amorphous InGaZnO₄ quenched at 270 K/ps, O atom (of a hydroxyl; neighbours Ga at 1.96 Å (which has 5 O), Ga at 1.99 Å (5 O); H at 0.982 Å; 0.98 Å from the defect) at interstitial H (charge -1; as a hydroxyl; nearest metals Ga at 2.6 Å, Zn at 2.6 Å, Ga at 2.7 Å, Zn at 2.7 Å and In at 3.0 Å)
functional: r²SCAN
remark: such values missed their lab check; a learned potential made the glass; it may ionize in a larger cell; metals trap two of the electrons, and in HSE06 such forms are almost never as stable as charge +1; includes a lasting rearrangement of the glass; the sign means little, as η is near 1
oxygen-17 quadrupolar coupling C_Q: -4.84 MHz
EFG asymmetry parameter η: 0.96